Simulation summary

hybrid DFT (HSE06) predicts that a neutral gallium antisite on the arsenic site (GaAs) (site 3 of 4) in As4 B5 Ga3 N4 (Cm) (32-atom supercell) has an average DOS within approximately ±0.4 eV of the Fermi level of 0.069 states/eV per atom. HSE12s gives a neutral palladium vacancy (VPd) in In5 Pd1 Zr1 (P4/mmm) (28-atom supercell) an average DOS within approximately ±0.4 eV of the Fermi level of 0.389 states/eV per atom. DFT-LDA gives sulfur at the tellurium position (STe) (next to 4 Hg) in ordered Hg₀.₇₅Zn₀.₂₅Se₀.₅Te₀.₅ (Pm) (sublattice concentration 1/8) a calculated energy separation between the highest filled and lowest empty states of 0.000 eV. DFT (PBEsol) gives a neutral tin vacancy (VSn) in Cr1 Rh2 Sn1 (I4/mmm) (32-atom supercell) (remark: doubtful: the average over energy may be far from the value at the Fermi level itself, and can even change the other way) an average DOS within approximately ±0.4 eV of the Fermi level of 0.777 states/eV per atom. hybrid DFT (HSE06) gives VFeMo6B8 (Cm) an average DOS within approximately ±0.4 eV of the Fermi level of 0.338 states/eV per atom, a DOS spin polarization near EF of -5.71 % and a largest local magnetic moment (spin contribution) of 3.117 μB. PET-OMat-S (machine-learned potential) gives N4 U1 W1 (P4/mmm) an average volume per atom of 11.0 Å³/atom. hybrid DFT (HSE06) gives Rb2ZrBr3Cl3 (Fmm2) an average volume per atom of 33.7 Å³/atom. BLYP gives ullmannite-type IrSbSe (remark: doubtful: it includes the strain energy of another functional's geometry) an E_form of -0.22 eV/atom. MACE-MPA-0 (machine-learned potential) predicts that AlBP2 (Pmn21) has an average volume per atom of 15.7 Å³/atom. HLE17 gives an atomically thin sheet of Al2 Mg1 Se4 (R3̄m) (2-layer slab) an ionization energy of 6.39 eV. SOGGA predicts that Ag4 Sc5 Zn1 (101) (P4/mmm) (9.9-Å-thick slab) (remark: doubtful: it includes the strain energy of another functional's geometry) has a surface energy of 1.64 J/m². DFT (PBEsol) predicts that C3 Ti3 V1 (Cmcm) has an E_form of -0.78 eV/atom. DFT (PBEsol) gives bismuth at the tin position (BiSn) in Ca2 O4 Sn1 (Imma) (sublattice concentration 1/4) an energy of substitution of 2.40 eV. DFT (PBEsol) gives a neutral platinum antisite on the tin site (PtSn) (6-fold site) in Ag1 Pt2 Sn4 (R3̄m) (28-atom supercell) an average DOS within approximately ±0.4 eV of the Fermi level of 0.382 states/eV per atom. hybrid DFT (HSE06) predicts that In1 Ni6 Ta1 (P4/mmm) has an average DOS within approximately ±0.4 eV of the Fermi level of 0.161 states/eV per atom. r²SCAN+rVV10 predicts that a neutral iron vacancy (VFe) (next to 1 Co, 4 Fe and 3 Ni) in Co1 Fe6 Ni1 (R3̄m) (32-atom supercell) has an average DOS within approximately ±0.4 eV of the Fermi level of 0.505 states/eV per atom, a DOS spin polarization near EF of -47.33 %, a net spin magnetization integrated over the cell of 73.86 μB and a largest local magnetic moment (spin contribution) of 3.057 μB. PET-MAD-S 1.6 (machine-learned potential) predicts that the (100) surface of Ta8Sn (I4/mmm) (9.8 Å film) has a surface energy of 3.16 J/m². PET-OMat-S (machine-learned potential) predicts that ordered Ta₀.₇₅Nb₀.₂₅PtSi (Pm) has a transverse wave speed cT in a polycrystalline solid of 2.485 km s⁻¹ and an elastic Debye temperature θD of 333.9 K. hybrid DFT (HSE06) predicts that the (100) surface of Cu2ZnO3 (Pmmn) (3.9 Å film) has a calculated band gap of 0.97 eV. rVV10 predicts that ordered Sn₁.₂₅Ge₀.₇₅Te (Cm) has a mass per unit volume of 5.318 g/cm^3, an average nearest-neighbour interatomic distance of 2.747 angstrom, a lattice parameter a of 9.201 angstrom, a lattice constant b of 8.802 angstrom, a cell length c of 10.45 angstrom and a conventional-cell β of 102.7 deg. DFT (PBEsol) gives Ta substituting for Fe in rhombohedral BiFeO3 (R3c) (1 in 6) (remark: doubtful: the cell isn't fully relaxed) a net spin magnetization integrated over the cell of 4.253 μB and a largest local magnetic moment (spin contribution) of 3.508 μB. DFT (r2SCAN) predicts that nickel at the ruthenium position (NiRu) in La4 Ru1 Zn2 (C2/m) (sublattice concentration 1/4) has an energy of substitution of 0.54 eV. DFT (PBEsol) predicts that double perovskite Ca₂FeOsO₆ (010) (P2₁/c) (5.5-Å-thick slab) (remark: doubtful) has an ionization energy of 4.25 eV. AM05 gives a neutral aluminum antisite on the gallium site (AlGa) (next to 4 As) in ordered Ga₀.₄Al₀.₆As₀.₆Sb₀.₄ (Imm2) (relative to the pure elements, supercell of 30 atoms) (remark: doubtful: it includes the strain energy of another functional's geometry) an E_form of -0.14 eV.